compound & space group & system & functional & remark & A$_{iso}$(⁶⁹Ga) [MHz] & ⁶⁹Ga anisotropic hyperfine parameter b (A∥ = a + 2b) [MHz] \\
\hline
β-Ga$_2$O$_3$ & C2/m & complex formed by the H interstitial and N substituting for O (H$_\text{i}$–N$_\text{O}$), charge +1, spin 1/2, on the O site with 3 Ga at a mean 1.87 Å, about C1 symmetry, nucleus: Ga with 3 O at 1.83 to 1.87 Å and 1 N at 1.89 Å, 1.89 Å from the atom with the most spin & HSE06 & this charge is never the stable one; the isotropic part lacks core polarization & -120 & 2.81 \\
hexagonal GaN & - & N antisite on the Ga site (N$_\text{Ga}$), charge +1, spin 1/2, about C3v symmetry, nucleus: Ga with 4 N at 1.93 to 1.94 Å, 4.9 Å from the atom with the most spin & PBEsol on HSE06 geometries & rough, as it's sensitive to the k-mesh; the isotropic part lacks core polarization & 11.5 & 0.97 \\
InGaZnO$_4$ & P2/m & missing In atom (v$_\text{In}$), Ga and Zn ordered in rows, charge -2, spin 1/2, on the In site with 6 O at a mean 2.19 Å, about Cs symmetry, nucleus: Ga with 5 O at 1.86 to 2.21 Å, 4.62 Å from the atom with the most spin, mean of 2 alike & PBEsol on HSE06 geometries & the isotropic part lacks core polarization & -8.89 & 0.32 \\